Calculated properties

When migration of the S interstitial in niobium trialuminide (NbAl3) (I4/mmm) (at the highest saddle for diffusion within the (001) plane, S next to 4 Al and 2 Nb, host Al displaced off the lattice sites) is calculated with r2SCAN, the shortest S-Al interatomic distance is 2.08 angstrom, the shortest S-Nb interatomic distance is 2.49 angstrom, the distance from S to the nearest ideal Al lattice site (vacant) is 1.36 angstrom and the jump length λ of the sulfur atom is 1.52 angstrom.